First-principles data

Task: estimate the DD-r²SCANH result for ordered Sc0.5Al0.5N [Pna21].
Answer: calculated band gap 4.86 eV

Task: estimate the HSE06 result for NaBiSe2 [Fd-3m].
Answer: calculated band gap 2.04 eV